compound  space group  functional  remark  density of states within about 0.2 eV of the Fermi level [states/eV per atom]
Au4Ti  I4/mmm, #139  HSE06  doubtful: it relaxed to a cell whose proportions differ from the given one's by over 8%  0.283